HSE06 on r2SCAN geometries predicts that Sc-doped InGaZnO4 (R3m, 25% of In sites substituted, 3.1×10²¹ cm⁻³) (Ga and Zn ordered into separate layers, periodic impurities in the neutral charge state, lattice vectors from r2SCAN before doping, SOC off) (remark: not checked against measurements) has an avg. energy of the Sc d level in the CB (vs. VBM) of 6.64 eV, an energy above the valence band edge of the bottom of the conduction-band Sc d level of 6.01 eV, an energy above the valence band edge of the top of the Sc d level in the conduction band of 7.56 eV, an occupancy of the Sc d level in the conduction band of 0.0 % and a Sc-projected weight of the Sc d resonance in the conduction band of 62 %.
LAK on r2SCAN geometries predicts that β-Ga2O3:Sc (C2/m) with [Sc] = 3.2×10²¹ cm⁻³ (8.33% of the Ga sites) (neutral dopant in a periodic supercell, site coordinated by 6 O, undoped r2SCAN lattice parameters, without SOC) (remark: not checked against measurements) has an avg. energy of the Sc d level in the CB (vs. VBM) of 6.13 eV, an energy above the valence band edge of the bottom of the conduction-band Sc d level of 5.70 eV, an energy above the valence band edge of the top of the Sc d level in the conduction band of 6.58 eV, an occupancy of the Sc d level in the conduction band of 0.0 % and a Sc-projected weight of the Sc d resonance in the conduction band of 76 %.
LAK on r2SCAN geometries predicts that Sc-doped InGaZnO4 (R3m, 25% of Ga sites substituted, 3.1×10²¹ cm⁻³) (Ga and Zn ordered into separate layers, periodic impurities in the neutral charge state, lattice vectors from r2SCAN before doping, SOC off) (remark: not checked against measurements) has an avg. energy of the Sc d level in the CB (vs. VBM) of 5.63 eV, an energy above the valence band edge of the bottom of the conduction-band Sc d level of 5.06 eV, an energy above the valence band edge of the top of the Sc d level in the conduction band of 6.05 eV, an occupancy of the Sc d level in the conduction band of 0.0 % and a Sc-projected weight of the Sc d resonance in the conduction band of 68 %.
r2SCAN meta-GGA predicts that C2/m β-Ga2O3 with 1.67% Sc substitution on the Ga sublattice (6.3×10²⁰ dopants/cm³) (neutral dopant in a periodic supercell, site coordinated by 6 O, undoped r2SCAN lattice parameters, without SOC) (remark: not checked against measurements) has an avg. energy of the Sc d level in the CB (vs. VBM) of 5.86 eV, an energy above the valence band edge of the bottom of the conduction-band Sc d level of 5.63 eV, an energy above the valence band edge of the top of the Sc d level in the conduction band of 6.10 eV, an occupancy of the Sc d level in the conduction band of 0.0 % and a Sc-projected weight of the Sc d resonance in the conduction band of 56 %.